First-principles data

PET-OMat-S (machine-learned potential) predicts that La1 Mn1 P2 [R-3m] has a G_VRH of 42.60 GPa, a VRH-averaged elastic modulus E of 114.5 GPa, a c11 of 178.0 GPa, a c12 of 77.99 GPa, a c13 of 94.71 GPa and a c33 of 220.1 GPa.